| compound | symmetry | method | largest shear thickness coupling k2 [%] | largest clamped film e31f [C/m²] | largest harvesting figure [GPa] |
|---|---|---|---|---|---|
| beta-NaCaAlF$_{6}$ | - | r²SCAN | 0.1 | 0.05 | 0.04 |
| PdAlCr$_{4}$S$_{8}$ | I$\bar{4}$m2 | r2SCAN and PBEsol+U | 0.5 | 0.20 | 0.32 |
| Pb2B2O5 | P1 | r²SCAN | 3.8 | 0.60 | 2.9 |
| Ba$_{12}$Cl$_{5}$F$_{19}$ | P$\bar{6}$2m | r²SCAN | 0.4 | 0.12 | 0.18 |
| CaBr2·6H2O | P321 | r2SCAN+rVV10 and r2SCAN | 0.1 | 0.04 | 0.04 |
| SnGe$_{2}$Se$_{3}$ | P3m1 | r2SCAN+rVV10 and r2SCAN | 39.1 | 4.81 | 16.7 |
| ZnTiSiO$_{5}$ | Cc | r²SCAN | 20.1 | 1.30 | 8.1 |
| CoMnO4 | Pmc21 | r2SCAN+U+rVV10 and HSE06 | 0.4 | 0.10 | 0.12 |
| Mg$_{2}$ZnSeS$_{2}$ | Cmc2$_{1}$ | r²SCAN | 3.3 | 0.34 | 1.7 |
| Ga$_{4}$Se$_{3}$S | P6$_{3}$mc | r2SCAN+rVV10 and r2SCAN | 0.0 | 0.01 | 0 |
| CaBi$_{2}$FeO$_{6}$ | R3 | r2SCAN+U and HSE06 | 15.6 | 2.51 | 18.9 |
| Mg$_{2}$RuO$_{4}$ | P4$_{1}$22 | r2SCAN and PBEsol+U | 0.0 | 0.02 | 0.01 |
| RuAsP | Pmn2$_{1}$ | r²SCAN | 0.0 | 0.16 | 0.1 |
| Ba$_{2}$YScS$_{5}$ | Cmc2$_{1}$ | r2SCAN+rVV10 and r2SCAN | 1.6 | 0.13 | 0.15 |
| CaFe$_{2}$O(BO$_{3}$)$_{2}$ | R32 | r2SCAN+U and HSE06 | 4.4 | 0.48 | 4.1 |
| AgCu$_{2}$PS$_{4}$ | Pmn2$_{1}$ | r²SCAN | 1.3 | 0.28 | 0.9 |